Simulation summary

| compound | system | method | remark | 0 K dissociation energy [eV] |
|---|---|---|---|---|
| F atom loss from gas-phase ZrHF2⁻ to give ZrHF⁻ | - | ωB97M-V//ωB97X-D3(BJ) | not checked against measurements | 6.92 |
| the gas-phase dissociation TaCl4(OH)⁻ → TaCl3(OH) + Cl⁻ | - | ωB97M-V//ωB97X-D3(BJ) | not checked against measurements | 2.61 |
| cleavage of free ZrCl2I⁺ into ZrClI and Cl with the charge retained on the Cl fragment | - | ωB97M-V//ωB97X-D3(BJ) | not checked against measurements | 10.45 |
| gas-phase dissociation Nb(OEt)⁺ → Nb⁺ + OEt | - | ωB97M-V//ωB97X-D3(BJ) | not checked against measurements; unsure, as CCSD(T) disagrees; an atom's spin-orbit lowering may be too small; a structure keeps a stray imaginary mode | 4.72 |
| gas-phase dissociation n-C3F7I⁺ → CF3CF2CFI⁺ + F | parent molecule: heptafluoro-1-iodopropane | ωB97M-V//ωB97X-D3(BJ) | not checked against measurements | 3.33 |
| gas-phase dissociation HfF(NMe2)⁺ → HfF + NMe2⁺ | - | ωB97M-V//ωB97X-D3(BJ) | not checked against measurements; a ground state's spin is unsure; the ion is taken intact, though it has a lower isomer | 6.05 |
| dissociation of gaseous In(OH)2⁻ into In(OH)⁻ and OH | - | ωB97M-V//ωB97X-D3(BJ) | not checked against measurements | 4.08 |
| F loss from SiHF2⁺ to give SiHF⁺ in the gas phase | - | ωB97M-V//ωB97X-D3(BJ) | not checked against measurements | 6.22 |
| Br loss from LaBr3⁺ to give LaBr2⁺ in the gas phase | - | ωB97M-V//ωB97X-D3(BJ) | not checked against measurements | 1.10 |
| gas-phase dissociation CMe4⁺ → tBu + CH3⁺ | parent molecule: neopentane | ωB97M-V//ωB97X-D3(BJ) | not checked against measurements | 3.47 |
| gas-phase dissociation SiH3(OPh)⁻ → SiH2(OPh) + H⁻ | - | ωB97M-V//ωB97X-D3(BJ) | not checked against measurements; the ion is at best metastable | 2.44 |
| gas-phase dissociation AlMe2(NCO)⁺ → AlMe(NCO)⁺ + CH3 | - | ωB97M-V//ωB97X-D3(BJ) | not checked against measurements | 0.91 |
| F loss from TiF3(NH2)⁺ to give TiF2(NH2)⁺ in the gas phase | - | ωB97M-V//ωB97X-D3(BJ) | not checked against measurements | 3.72 |
| gas-phase dissociation RuCp(allyl)⁺ → Ru(allyl)⁺ + Cp | - | ωB97M-V//ωB97X-D3(BJ) | not checked against measurements | 4.12 |
| the gas-phase dissociation ZrF4(C2H4)⁻ → ZrF3(C2H4) + F⁻ | - | ωB97M-V//ωB97X-D3(BJ) | not checked against measurements | 3.84 |
| gas-phase dissociation AlMePh⁺ → AlPh⁺ + CH3 | - | ωB97M-V//ωB97X-D3(BJ) | not checked against measurements | 3.41 |
| gas-phase dissociation TiCl2(OtBu)⁻ → TiCl(OtBu) + Cl⁻ | - | ωB97M-V//ωB97X-D3(BJ) | not checked against measurements | 2.51 |
| breakup of the free negative ion BBrI2⁻ into BI2 and Br⁻ fragments | - | ωB97M-V//ωB97X-D3(BJ) | not checked against measurements | 2.07 |
| breakup of the free negative ion AsOF⁻ into AsO and F⁻ fragments | - | ωB97M-V//ωB97X-D3(BJ) | not checked against measurements | 2.80 |
| the gas-phase dissociation nPrOH⁺ → C2H5⁺ + CH2OH | parent molecule: 1-propanol | ωB97M-V//ωB97X-D3(BJ) | not checked against measurements | 1.86 |
| F atom loss from gas-phase InFBr2⁻ to give InBr2⁻ | - | ωB97M-V//ωB97X-D3(BJ) | not checked against measurements | 3.59 |
| the gas-phase dissociation HfCl3(dmp)⁻ → HfCl3 + dmp⁻ | dmp: 3-dimethylaminopropyl | ωB97M-V//ωB97X-D3(BJ) | not checked against measurements | 4.56 |
| cleavage of free ZnClBr⁺ into ZnBr and Cl with the charge retained on the Cl fragment | - | ωB97M-V//ωB97X-D3(BJ) | not checked against measurements | 6.47 |
| Cl loss from AsOCl⁺ to give AsO⁺ in the gas phase | - | ωB97M-V//ωB97X-D3(BJ) | not checked against measurements | 1.11 |